{"compound": "H-terminated Si(001)-(2×1) except at the reaction site", "system": "reaction AsH3(g) → AsH2* + H* (dissociative adsorption; AsH2 goes to the Si atom and H to the Ge atom) at the two atoms of one dimer (bare Si and bare Ge), A = 2.36 nm² per surface cell", "method": "transition-state theory on HSE06-D3(BJ)//r2SCAN+rVV10", "remark": "r2SCAN+rVV10 missed its lab check on barriers", "log10 of the rate constant in s⁻¹ from the adsorbed state at 1000 °C": 10.3}
{"compound": "hydroxylated α-cristobalite SiO2(101) with 4.9 single silanols per nm²", "system": "reaction O-InMe2* + H2O → O-InMe(OH)* + CH4 (co-reactant's ligand exchange; following O-H* + InMe3 → O-InMe2* + CH4; the grafted In is bonded to one O and one OH of the surface), A = 1.63 nm² per surface cell", "method": "transition-state theory on ωB97M-V//r2SCAN+rVV10 with a CCSD(T) cluster correction", "remark": "r2SCAN+rVV10 missed its lab check on barriers", "log10 of the rate constant in s⁻¹ from the adsorbed state at 300 °C": 2.4, "log10 of the rate constant in s⁻¹ from the adsorbed state at 400 °C": 4.1}
{"compound": "Ge(110), with one H on each top Ge atom", "system": "etch step (*Ge)(*GeH)2GeH + HF(g) + H2O(g) → (*Ge)(*GeH)GeHF + *GeH2 + H2O(g) (HF breaking the Ge-Ge chain bond, with H2O as the proton's relay), 1.36 nm² cell", "method": "transition-state theory on RPBE//r2SCAN+rVV10", "remark": "r2SCAN+rVV10 missed its lab check on barriers; a lower path may exist", "log10 of the rate constant in s⁻¹ for reaction from the adsorbed state at 25 °C": -27.9}
{"compound": "β-Si3N4(0001) with a NH2 coverage of 6.0 nm⁻² and a NH coverage of 6.0 nm⁻²", "system": "etch step (*N)SiF3 + HF(g) + NH3(g) → *NH + NH3(g) + SiF4(g) (HF breaking the last Si-N back bond, with NH3 as the proton's relay; once the site has reacted with 2 HF; the site also has a dative bond), surface area of 1.50 nm² per cell", "method": "transition-state theory on rev-vdW-DF2//r2SCAN+rVV10", "remark": "r2SCAN+rVV10 missed its lab check on barriers; the reference surface relaxed to a lower form", "log10 of the rate constant (s⁻¹) from the adsorbed state at 25 °C": -0.8, "log10 of the rate constant (s⁻¹) from the adsorbed state at 250 °C": 4.8, "log10 of the rate constant (s⁻¹) from the adsorbed state at 600 °C": 7.7}
{"compound": "Si(100)-(2×1):H with one H on each dimer atom", "system": "etch step (*Si)SiCl3 → *SiCl + SiCl2(g) (SiCl2 leaving; once the site has reacted with 2 HCl), surface area of 1.18 nm² per cell", "method": "transition-state theory on HSE06-D3(BJ)//r2SCAN+rVV10", "remark": "r2SCAN+rVV10 missed its lab check on barriers; the products lie above the transition state", "log10[k(25 °C)/s⁻¹] for crossing the barrier": -14.1, "log10[k(250 °C)/s⁻¹] for crossing the barrier": -2.2, "log10[k(600 °C)/s⁻¹] for crossing the barrier": 4.1}
{"compound": "hydroxylated wurtzite ZnO(0001), OH_br density = 5.6 nm⁻² (br = bridging)", "system": "reaction O-ZnEt* + O3 → O-Zn(OOOEt)* (oxidant's insertion; following O-H* + ZnEt2 → O-ZnEt* + C2H6; the grafted Zn is bonded to one O and one OH of the surface), A = 1.08 nm² per surface cell", "method": "transition-state theory on rev-vdW-DF2//r2SCAN+rVV10", "remark": "not checked against measurements; an electron probably moves on adsorption; its electronic state is in doubt; one determinant describes ozone poorly; the polar slab has an unscreened field; the surface has already gained unpaired spins", "log10 of the rate constant in s⁻¹ from the adsorbed state at 100 °C": 8.4, "log10 of the rate constant in s⁻¹ from the adsorbed state at 200 °C": 9.5, "log10 of the rate constant in s⁻¹ from the adsorbed state at 300 °C": 10.3, "log10 of the rate constant in s⁻¹ from the adsorbed state at 400 °C": 10.8}
{"compound": "hydrogen-terminated 4H-SiC(000-1) surface", "system": "reaction H* + H* → H2(g) (recombinative desorption) at two neighbouring top atoms (C-H and C-H), A = 0.98 nm² per surface cell", "method": "transition-state theory on rev-vdW-DF2//r2SCAN+rVV10", "remark": "r2SCAN+rVV10 missed its lab check on barriers; a spin crossing wasn't calculated", "lg(k/s⁻¹) at 1100 °C": -0.6, "lg(k/s⁻¹) at 1350 °C": 1.7, "lg(k/s⁻¹) at 1600 °C": 3.5}
{"compound": "Ru(0001), with a quarter layer of O in hcp hollows (2×2)", "system": "reaction HfCl4 → HfCl3* + Cl* (dissociative adsorption), 1.01 nm² cell", "method": "transition-state theory on rev-vdW-DF2//r2SCAN+rVV10", "remark": "r2SCAN+rVV10 missed its lab check on barriers", "log10 of the rate constant in s⁻¹ from the adsorbed state at 100 °C": 8.8, "log10 of the rate constant in s⁻¹ from the adsorbed state at 200 °C": 9.6, "log10 of the rate constant in s⁻¹ from the adsorbed state at 300 °C": 10.1, "log10 of the rate constant in s⁻¹ from the adsorbed state at 400 °C": 10.5}
{"compound": "clean Si(001)-2×1, with one Sn atom in the nearest like top site that isn't bonded to the site", "system": "reaction PH3(g) → PH2* + H* (dissociative adsorption) at the two atoms of one dimer (bare Si and bare Si), 2.36 nm² cell", "method": "transition-state theory on rev-vdW-DF2//r2SCAN+rVV10", "remark": "r2SCAN+rVV10 missed its lab check on barriers; the adsorbed state is at another site", "log10 of the rate constant in s⁻¹ from the adsorbed state at 400 °C": 6.7, "log10 of the rate constant in s⁻¹ from the adsorbed state at 600 °C": 8.1, "log10 of the rate constant in s⁻¹ from the adsorbed state at 800 °C": 8.9, "log10 of the rate constant in s⁻¹ from the adsorbed state at 1000 °C": 9.5}
{"compound": "clean GaN(10-10) surface under −3.0% in-plane strain", "system": "reaction NH3(g) → NH2* + H* (dissociative adsorption; NH2 goes to the Ga atom and H to the N atom) at two bonded surface atoms (bare Ga and bare N), A = 1.24 nm² per surface cell", "method": "transition-state theory on HSE06-D3(BJ)//r2SCAN+rVV10", "remark": "r2SCAN+rVV10 missed its lab check on barriers", "log10 of the rate constant in s⁻¹ from the adsorbed state at 700 °C": 9.1, "log10 of the rate constant in s⁻¹ from the adsorbed state at 900 °C": 9.8, "log10 of the rate constant in s⁻¹ from the adsorbed state at 1100 °C": 10.4}